Cu3Au-type InPt3
functional: DFT (PBEsol)
near-Fermi-level density of states (DOS, window half-width ≈ 0.2 eV): 0.756 states/eV per atom
mean carrier speed at the Fermi energy: 3.936 10⁵ m/s